Calculated properties

We ran DFT-PBEsol on Sc solute atom at the [1-10]-axis Σ11 symmetric tilt CSL boundary on the (113) plane of fcc Ir (one impurity atom per 0.86 nm²) (remark: the same calculation in r2SCAN missed its lab check) and found that its segregation energy from a substitutional site in bulk Ir (negative if bound) (most stable site) is -0.30 eV.